{"formula": "Cs2 H4 Pd1", "sg": "P42/mnm", "xc": "DFT-HSE06", "electronic permittivity": 2.78, "refractive index": 1.67, "birefringence": 0.015, "reflectance below the gap": 0.063, "electronic polarisability [Å³ per formula unit]": 14.7}
{"formula": "Hf1 O8 Sr6", "sg": "Fm-3m", "case": "holes", "xc": "HSE06 + SOC", "Seebeck coefficient at 300 K (doping 1e+18 per cm³) [μV/K]": 776, "Seebeck coefficient at 300 K (doping 1e+19 per cm³) [μV/K]": 578, "Seebeck coefficient at 300 K (doping 1e+20 per cm³) [μV/K]": 381, "Seebeck coefficient at 300 K (doping 1e+21 per cm³) [μV/K]": 192}
{"formula": "tungstic oxide", "sg": "Im-3", "case": "holes", "xc": "HSE06 + SOC", "Seebeck coefficient at 300 K (doping 1e+18 per cm³) [μV/K]": 823, "Seebeck coefficient at 300 K (doping 1e+19 per cm³) [μV/K]": 625, "Seebeck coefficient at 300 K (doping 1e+20 per cm³) [μV/K]": 427, "Seebeck coefficient at 300 K (doping 1e+21 per cm³) [μV/K]": 227}
{"formula": "ZnCo2F6", "sg": "P-31m", "case": "at 300 K", "xc": "r2SCAN+U", "lattice thermal conductivity (a) [W/(m K)]": 6.3, "lattice thermal conductivity (b) [W/(m K)]": 6.3, "lattice thermal conductivity (c) [W/(m K)]": 5.9}
{"formula": "ordered Sn0.5Ge0.5O2", "sg": "Cmmm", "case": "at 300 K", "xc": "DFT-r2SCAN", "lattice thermal conductivity [W/(m K)]": 33, "isotopically pure lattice thermal conductivity [W/(m K)]": 35, "lattice thermal conductivity in 100 nm grains [W/(m K)]": 18, "lattice thermal diffusivity [mm²/s]": 12, "isochoric heat capacity [MJ/(m³ K)]": 2.78, "heat capacity weighted anharmonic linewidth percent of frequency": 1.1}
{"formula": "O13 Sr5 Ti5", "sg": "P-1", "xc": "r2SCAN+U", "energy above hull [meV/atom]": 62, "density [g/cm³]": 4.85}
{"formula": "O7 Os1 Sm3", "sg": "Cmcm", "xc": "r2SCAN and PBEsol+U", "remark": "has imaginary modes", "electronic permittivity": 5.96, "refractive index": 2.44, "birefringence": 0.155, "reflectance below the gap": 0.175, "electronic polarisability [Å³ per formula unit]": 22.1, "highest polar longitudinal frequency [cm-1]": 727}
{"formula": "pyrochlore neodymium zirconium oxide", "case": "at 300 K", "xc": "DFT-r2SCAN", "frequency below which heat is carried in 100 nm grains (50%) [cm-1]": 59, "frequency below which heat is carried in 100 nm grains (90%) [cm-1]": 278}
{"formula": "Li3TaO4", "sg": "P2/c", "case": "electrons", "xc": "r2SCAN + SOC", "Seebeck coefficient at 900 K (doping 1e+18 per cm³) [μV/K]": -791, "Seebeck coefficient at 900 K (doping 1e+19 per cm³) [μV/K]": -593, "Seebeck coefficient at 900 K (doping 1e+20 per cm³) [μV/K]": -395, "Seebeck coefficient at 900 K (doping 1e+21 per cm³) [μV/K]": -203}
{"formula": "Ge2SeS3", "sg": "Cm", "case": "electrons", "xc": "r2SCAN + SOC", "highest power factor over relaxation time (300 K) [×10¹⁰ W/(m K² s)]": 3.2, "highest power factor over relaxation time (600 K) [×10¹⁰ W/(m K² s)]": 11, "highest power factor over relaxation time (900 K) [×10¹⁰ W/(m K² s)]": 22}
{"formula": "BaCa2V2O8", "sg": "R-3", "xc": "DFT-r2SCAN", "rms displacement at 298 K (Ba, c) [Å]": 0.070, "rms displacement at 298 K (Ba, perpendicular to c) [Å]": 0.109, "rms displacement at 298 K (Ca, c) [Å]": 0.100, "rms displacement at 298 K (Ca, perpendicular to c) [Å]": 0.092, "rms displacement at 298 K (V, c) [Å]": 0.075, "rms displacement at 298 K (V, perpendicular to c) [Å]": 0.075}
{"formula": "As2 Ca1 O7 Sr1", "sg": "P-1", "case": "electrons", "xc": "HSE06 + SOC", "Seebeck coefficient at 600 K (doping 1e+18 per cm³) [μV/K]": -487, "Seebeck coefficient at 600 K (doping 1e+19 per cm³) [μV/K]": -292, "Seebeck coefficient at 600 K (doping 1e+20 per cm³) [μV/K]": -120}
{"formula": "layered Li2MnO3", "xc": "r2SCAN+U and HSE06", "strongest infrared line [cm-1]": 500, "strongest infrared line's intensity [km/mol]": 677, "total infrared intensity [km/mol]": 4816, "highest polar longitudinal frequency [cm-1]": 746}
{"formula": "Al2 Ca1 Mg2 N4", "sg": "Cm", "xc": "DFT-r2SCAN", "energy above hull [meV/atom]": 8, "cohesive energy [eV/atom]": 4.81, "density [g/cm³]": 3.07}
{"formula": "F3 Fe1 Tl1", "sg": "Cmmm", "xc": "r2SCAN+U and HSE06", "electronic permittivity": 3.13, "ionic permittivity": 16.3, "refractive index": 1.77, "birefringence": 0.022, "reflectance below the gap": 0.077, "electronic polarisability [Å³ per formula unit]": 7.24}
{"formula": "ordered MgTe0.5S0.5", "sg": "R3m", "case": "at 300 K", "xc": "r2SCAN+rVV10", "lattice thermal conductivity [W/(m K)]": 11, "isotopically pure lattice thermal conductivity [W/(m K)]": 12, "lattice thermal conductivity in 100 nm grains [W/(m K)]": 6.7, "lattice thermal diffusivity [mm²/s]": 8.4, "isochoric heat capacity [MJ/(m³ K)]": 1.37, "heat capacity weighted anharmonic linewidth percent of frequency": 0.91}